HSE06 hybrid DFT gives a carbon-on-oxygen substitution adjacent to an interstitial copper atom in sapphire (Al2O3) (charge +1, spin 1, about C1 symmetry, nucleus: O with 4 Al at 1.84 to 2.03 Å, 2.58 Å from the atom with the most spin) a net p-electron spin within the atom's projector augmented-wave sphere of 0.040 electrons. HSE06 hybrid DFT gives a palladium-on-silicon substitution in beta-Si3N4 (charge -2, spin 1, about Cs symmetry, nucleus: N with 2 Si at 1.62 to 1.64 Å and 1 Pd at 2.03 Å, 2.03 Å from the atom with the most spin, mean of 2 alike) a net p-electron spin within the atom's projector augmented-wave sphere of 0.058 electrons. HSE06 hybrid DFT predicts that a boron antisite on the nitrogen site adjacent to a silicon-on-boron substitution in hexagonal BN (at the measured lattice, charge 0, spin 1/2, about Cs symmetry, nucleus: N with 3 B at 1.45 to 1.46 Å, 3.18 Å from the atom with the most spin) has a net p-electron spin within the atom's projector augmented-wave sphere of 0.011 electrons. HSE06 hybrid DFT gives an oxygen-on-nitrogen substitution adjacent to an yttrium-on-aluminum substitution in wurtzite AlN (charge 0, spin 1/2, about C1 symmetry, nucleus: N with 4 Al at 1.86 to 1.91 Å, 1.91 Å from the atom with the most spin) (remark: this charge is never the stable one) a net p-electron spin within the atom's projector augmented-wave sphere of 0.032 electrons. HSE06 hybrid DFT gives a tungsten-on-hafnium substitution adjacent to a zirconium monovacancy in ordered Hf0.5Zr0.5O2 (space group Pc) (polar orthorhombic phase, Hf and Zr in alternate (001) planes, charge -1, spin 1/2, about C1 symmetry, nucleus: O with 1 Hf at 2.12 Å, 1 Zr at 2.13 Å and 1 O at 2.22 Å, with the most spin) (remark: this charge is never the stable one) a net p-electron spin within the atom's projector augmented-wave sphere of 0.669 electrons. HSE06 hybrid DFT gives a nitrogen-on-oxygen substitution adjacent to an yttrium-on-zirconium substitution in baddeleyite (ZrO2) (charge +1, spin 1/2, on the O site with 3 Zr at a mean 2.09 Å, about C1 symmetry, nucleus: O with 1 N at 1.38 Å and 3 Zr at 2.29 to 2.32 Å, 1.38 Å from the atom with the most spin) a net p-electron spin within the atom's projector augmented-wave sphere of 0.093 electrons. HSE06 hybrid DFT predicts that a carbon-on-oxygen substitution adjacent to a silicon-on-hafnium substitution in monoclinic HfO2 (space group P21/c) (charge -1, spin 1/2, on the O site with 4 Hf at a mean 2.20 Å, about C1 symmetry, nucleus: O with 1 Si at 1.66 Å and 2 Hf at 2.06 to 2.14 Å, 2.74 Å from the atom with the most spin) (remark: this charge is never the stable one) has a net p-electron spin within the atom's projector augmented-wave sphere of 0.009 electrons. HSE06 hybrid DFT gives a boron-on-silicon substitution adjacent to an interstitial lithium atom in quartz (SiO2) (space group P3221) (charge -1, spin 1/2, about C1 symmetry, nucleus: O with 2 Si at 1.60 to 1.70 Å, 1.7 Å from the atom with the most spin) (remark: this charge is never the stable one) a net p-electron spin within the atom's projector augmented-wave sphere of 0.090 electrons. HSE06 hybrid DFT gives interstitial H next to interstitial H in ZrSiO4 (space group I41/amd) (charge +1, spin 1/2, about C1 symmetry, nucleus: O with 1 H at 0.99 Å, 1 Si at 1.69 Å and 2 Zr at 2.30 to 2.59 Å, 2.3 Å from the atom with the most spin) (remark: this charge is never the stable one) a net p-electron spin within the atom's projector augmented-wave sphere of -0.001 electrons. HSE06 hybrid DFT gives a lithium-on-zinc substitution adjacent to a magnesium-on-zinc substitution in InGaZnO4 (space group P2/m) (Ga and Zn ordered in rows, charge +1, spin 1, about Cs symmetry, nucleus: O with 1 Li at 1.92 Å and 3 In at 2.14 to 2.15 Å, 2.84 Å from the atom with the most spin) a net p-electron spin within the atom's projector augmented-wave sphere of 0.062 electrons. HSE06 hybrid DFT predicts that a chromium-on-tin substitution in rutile SnO2 (charge 0, spin 1, about D2h symmetry, nucleus: O with 1 Cr at 1.96 Å and 2 Sn at 2.08 Å, 1.96 Å from the atom with the most spin, mean of 4 alike) has a net p-electron spin within the atom's projector augmented-wave sphere of -0.013 electrons. HSE06 hybrid DFT predicts that Pd on Ti's site in rutile TiO2 (space group P42/mnm) (charge -2, spin 1, about D2h symmetry, nucleus: O with 2 Ti at 1.86 Å and 1 Pd at 2.10 Å, 2.1 Å from the atom with the most spin, mean of 2 alike) has a net p-electron spin within the atom's projector augmented-wave sphere of 0.030 electrons. HSE06 hybrid DFT predicts that a magnesium-on-zinc substitution adjacent to a tin-on-zinc substitution in wurtzite ZnO (charge +1, spin 1/2, about Cs symmetry, nucleus: O with 1 Sn at 2.02 Å and 3 Zn at 2.04 to 2.05 Å, 2.02 Å from the atom with the most spin, mean of 2 alike) (remark: probably depends on the cell's size) has a net p-electron spin within the atom's projector augmented-wave sphere of 0.045 electrons. HSE06 hybrid DFT predicts that a nitrogen-on-oxygen substitution adjacent to a magnesium monovacancy in MgO (space group Fm-3m) (charge 0, spin 1/2, about Cs symmetry, nucleus: N with 1 O at 1.42 Å and 3 Mg at 2.10 to 2.21 Å, part of the defect and with the most spin) (remark: this charge is never the stable one) has a net p-electron spin within the atom's projector augmented-wave sphere of 0.458 electrons. HSE06 hybrid DFT predicts that a magnesium-on-indium substitution adjacent to a silicon-on-indium substitution in bixbyite In2O3 (charge +1, spin 1/2, on the In site with 6 O at a mean 2.18 Å and the In site with 6 O at a mean 2.19 Å, about C1 symmetry, nucleus: O with 4 In at 2.13 to 2.23 Å, 2.67 Å from the atom with the most spin) (remark: a lower, rearranged state exists) has a net p-electron spin within the atom's projector augmented-wave sphere of 0.035 electrons. HSE06 hybrid DFT gives a nitrogen-on-oxygen substitution adjacent to an yttrium-on-hafnium substitution in zircon-type HfSiO4 (charge 0, spin 1, about Cs symmetry, nucleus: O with 1 Si at 1.58 Å, 1 Hf at 2.13 Å and 1 Y at 2.38 Å, 2.61 Å from the atom with the most spin) a net p-electron spin within the atom's projector augmented-wave sphere of 0.036 electrons.